Computed values

Within r²SCAN, the bcc Mo Σ11 (113)[11̄0] symmetric tilt grain boundary containing Ge (solute on the Mo site 2.0 Å away from the interface plane, boundary area of 0.99 nm² per solute atom) (remark: this method missed its lab check) is found to have an energy change on moving the solute from a substitutional site in bulk Mo to the segregation site of -0.48 eV.